When η-Zr4Pd2O is calculated with r2SCAN, from the optical spectrum, the intraband plasma frequency is 1.81 eV. We ran r2SCAN, from the optical spectrum on D019 Mn3Ga (#194) and found that its intraband plasma frequency is 2.79 eV. When Sc5In2Bi2 (#64) is calculated with r2SCAN+rVV10, from the optical spectrum, the intraband plasma frequency is 1.22 eV. When La4ZnTe3 (Cmmm) is calculated with r2SCAN, from the optical spectrum, the intraband plasma frequency is 2.14 eV. We ran r2SCAN, from the optical spectrum on HfCu6Al6 (#71) and found that its intraband plasma frequency is 5.15 eV. When TbCoSi3 (I4mm) is calculated with r2SCAN, from the optical spectrum, the intraband plasma frequency is 4.10 eV. We ran r2SCAN, from the optical spectrum on Ti2Ge (P-62m) and found that its intraband plasma frequency is 2.67 eV. We ran PBEsol, from the optical spectrum on ScNi (Pm-3m) (wavelength: 250, thickness: 10) and found that its intraband plasma frequency is 6.47 eV. We ran r2SCAN, from the optical spectrum on Sc5GeTe5 (#12) and found that its intraband plasma frequency is 2.62 eV. We ran r2SCAN, from the optical spectrum on Li3Ir2In3 (#160) and found that its intraband plasma frequency is 5.27 eV. When Ta4GeB (P4/mcc) is calculated with r2SCAN, from the optical spectrum, the intraband plasma frequency is 3.79 eV. We ran r2SCAN, from the optical spectrum on PdSe2 (Pa-3) and found that its intraband plasma frequency is 3.48 eV. We ran r2SCAN, from the optical spectrum on IrAl5 (#140) (wavelength: 633, thickness: 10) and found that its intraband plasma frequency is 2.60 eV. We ran r2SCAN, from the optical spectrum on Ba3Pd2Au3 (#189) and found that its intraband plasma frequency is 2.94 eV. When Y2In2S (#166) is calculated with r2SCAN, from the optical spectrum, the intraband plasma frequency is 4.32 eV. We ran PBEsol, from the optical spectrum on YCo2Ge2 (#139) (wavelength: 633, thickness: 10) and found that its intraband plasma frequency is 3.81 eV. We ran r2SCAN, from the optical spectrum on TiNbO4 (#65) and found that its intraband plasma frequency is 3.17 eV. When Pt2MnAl (I4/mmm) is calculated with r2SCAN, from the optical spectrum, the intraband plasma frequency is 5.06 eV. We ran r2SCAN, from the optical spectrum on Ta4FeGa (#156) and found that its intraband plasma frequency is 2.47 eV. We ran r2SCAN+rVV10, from the optical spectrum on In3Te2Se2 (#166) and found that its intraband plasma frequency is 3.27 eV. When TaW8 (#139) is calculated with r2SCAN, from the optical spectrum, the intraband plasma frequency is 6.62 eV.